Computed values

At the SCAN+rVV10 level, Cd substituting for Na in Rb2NaAsF6 (Fm-3m) (1 in 4) (remark: doubtful) shows a net spin moment of the cell of 0.407 μB and a largest spin moment on one atom of 0.110 μB.
According to r2SCAN+D3(BJ), N_{O} (site 2 of 3) in orthorhombic NaLi2AsO4 (Pmn2_1) (on 1 of 16 sublattice sites) has a net spin moment of the cell of 1 μB and a largest spin moment on one atom of 0.634 μB.
According to r²SCAN, S_{Br} (next to 3 Pb) in a sheet of CaPb2Br6 (on 1 of 18 sublattice sites) has a net spin moment of the cell of 1 μB and a largest spin moment on one atom of 0.392 μB.
At the r2SCAN+D3(BJ)-ATM level, N_{O} (4-fold site) in LiScSi2O6 pyroxene (C2/c) (on 1 of 24 sublattice sites) shows a net spin moment of the cell of 1 μB and a largest spin moment on one atom of 0.596 μB.
At the PBEsol level, S_{O} (next to 2 Fe) in trigonal Ba3ZrFe2O9 (P-3m1) (x_S = 3.7%) (remark: doubtful: the moment doesn't fit the electron count, so bands are partly filled on this k-mesh) shows a net spin moment of the cell of 22.65 μB and a largest spin moment on one atom of 2.974 μB.
According to r²SCAN, neutral V_{Li} (6-fold site) in rhombohedral Li2SiTeO6 (R3) (70-atom host supercell) has a net spin moment of the cell of 1 μB and a largest spin moment on one atom of 0.092 μB.
According to r²SCAN, Cd_{Mn} in orthorhombic Sr3MnN3 (Cmcm) (on 1 of 4 sublattice sites) (remark: doubtful) has a net spin moment of the cell of 3 μB.
According to TASK, Ta substituting for Ti in TiMoSTe3 (P3m1) (1 in 4) (remark: doubtful: the moment doesn't fit the electron count, so bands are partly filled on this k-mesh) has a net spin moment of the cell of 1.165 μB and a largest spin moment on one atom of 0.271 μB.